DFT results

Within DFT-r2SCAN, TaRu3 (Pm-3m) is found to have a plasma energy of 8.0 eV, a root mean square Fermi speed of 0.61 ×10⁶ m/s, a coupling weighted logarithmic mean phonon energy of 16 meV, a coupling weighted root mean square phonon energy of 18 meV, a lambda times mean square phonon energy of 250 meV² and a phonon energy below which half of lambda lies of 17 meV.

Within DFT-r2SCAN, Ba3ZrNb2O9 (P-3m1) is found to have a rms displacement at 298 K (O, c) of 0.081 Å and a rms displacement at 298 K (O, perpendicular to c) of 0.081 Å.

Zn3BeSe4 (I-42m) (at 300 kelvin) was studied in DFT-r2SCAN, where its lattice thermal conductivity equals 15 W/(m K), its isotopically pure lattice thermal conductivity equals 16 W/(m K), its lattice thermal conductivity in 100 nm grains equals 6.3 W/(m K), its lattice thermal diffusivity equals 8.5 mm²/s, its isochoric heat capacity equals 1.79 MJ/(m³ K) and its heat capacity weighted anharmonic linewidth percent of frequency equals 0.69.

Free holes in ordered Cd0.25Zn0.75Se (P-4m2) was studied in HSE06 with spin–orbit coupling, where its Seebeck coefficient at 600 K (doping 1e+18 per cm³) equals 598 μV/K, its Seebeck coefficient at 600 K (doping 1e+19 per cm³) equals 402 μV/K, its Seebeck coefficient at 600 K (doping 1e+20 per cm³) equals 218 μV/K and its Seebeck coefficient at 600 K (doping 1e+21 per cm³) equals 72 μV/K.

Within r2SCAN with spin–orbit coupling, electrons in AgGaSiO4 (I-4) is found to have a Seebeck coefficient at 900 K (doping 1e+18 per cm³) of -520 μV/K, a Seebeck coefficient at 900 K (doping 1e+19 per cm³) of -324 μV/K and a Seebeck coefficient at 900 K (doping 1e+20 per cm³) of -145 μV/K.

RbCrV2O7 (P2/c) was studied in r2SCAN+U, where its rms displacement along one axis at 298 K (Rb) equals 0.124 Å, its rms displacement along one axis at 298 K (Cr) equals 0.067 Å, its rms displacement along one axis at 298 K (V) equals 0.070 Å and its rms displacement along one axis at 298 K (O) equals 0.088 Å.

Within r2SCAN+rVV10, CuInGa4Te8 (P-42m) (at 300 kelvin) is found to have a frequency below which heat is carried (50%) of 32 cm-1 and a frequency below which heat is carried (90%) of 65 cm-1.

Ca3Te2Se (Immm) (at 600 kelvin) was studied in r2SCAN+rVV10, where its cubic forces at classical thermal displacements percent of harmonic equals 27, its four phonon percent of heat carrying phonons scattering equals 16 and its tunnelling percent of conductivity equals 5.

Ca4ZnO5 (I4) was studied in DFT-r2SCAN, where its powder d equals 1.39 pm/V, its largest d with pump and harmonic polarised alike equals 3.37 pm/V and its Miller ratio equals 0.065 pm/V.

Experiment gives HgGa2S4 (I-4) a refractive index of 2.5349 (at 632.8 nm, along c, 298 K) and a size of the birefringence of 0.06 (defect chalcopyrite, approximate). defect chalcopyrite HgGa2S4 (I-4) was studied in DFT-r2SCAN, where its electronic permittivity equals 6.06, its ionic permittivity equals 5.19, its refractive index equals 2.46, its birefringence equals 0.064, its reflectance below the gap equals 0.178 and its electronic polarisability equals 24.0 Å³ per formula unit.

Sr2FeGaO5 (Cmc21) was studied in r2SCAN+U, where its mean phonon frequency (Sr) equals 148 cm-1, its mean phonon frequency (Fe) equals 231 cm-1, its mean phonon frequency (Ga) equals 243 cm-1 and its mean phonon frequency (O) equals 398 cm-1.

Electrons in Na3SnSi3O9F (C2/m) was studied in HSE06 with spin–orbit coupling, where its Seebeck coefficient at 600 K (doping 1e+18 per cm³) equals -498 μV/K, its Seebeck coefficient at 600 K (doping 1e+19 per cm³) equals -303 μV/K and its Seebeck coefficient at 600 K (doping 1e+20 per cm³) equals -127 μV/K.

BaTaSbO6 (P-31c) was studied in DFT-r2SCAN, where its strongest infrared line equals 458 cm-1, its strongest infrared line's intensity equals 3161 km/mol, its total infrared intensity equals 7234 km/mol and its highest polar longitudinal frequency equals 690 cm-1.

Within r2SCAN+U, ZnCoPdO4 (Imma) (at 300 kelvin) is found to have a frequency below which heat is carried (50%) of 63 cm-1 and a frequency below which heat is carried (90%) of 173 cm-1.

Within DFT-r2SCAN, Y2SiO4S (Pbcm) (at 300 K) is found to have a frequency below which heat is carried (50%) of 73 cm-1 and a frequency below which heat is carried (90%) of 233 cm-1.

Within DFT-r2SCAN, Y2GeO5 (Pnma) (at 600 kelvin) is found to have a cubic forces at classical thermal displacements percent of harmonic of 20, a four phonon percent of heat carrying phonons scattering of 6 and a tunnelling percent of conductivity of 17.